Calculated properties

Within PET-OMat-S (machine-learned potential), AuAgSn₂ (space group Imm2) is found to have a G_VRH of 12.98 GPa and an aggregate Young's modulus Y (VRH) of 36.48 GPa.

SnSi₁₁ (space group C222) (at 3 gigapascals) was studied in GFN1-xTB (tight binding), where its average volume per atom equals 16.8 Å³ per atom.

Within PBEsol, Zr₃Al₃C₅ (space group P6₃/mmc) ((10-10) biaxial strain, ε = -1.5%) is found to have a DOS near E_F (about ±0.4 eV) of 0.095 states/eV per atom, a strain energy per atom of 8.083 meV per atom and a mean in-plane stress σ_∥ (positive = tensile) of -7.025 GPa.

α′-Ag₃In ((111) biaxial strain, ε = -0.8%) was studied in PBE, where its lowest optical-branch frequency at the BZ center (negative for an imaginary mode) equals 85.25 1/cm.